With r2SCAN, we obtain for the (100) facet of HfO$_2$ (space group Pca2$_1$) (5.2 Å film) an IP of 7.7 eV.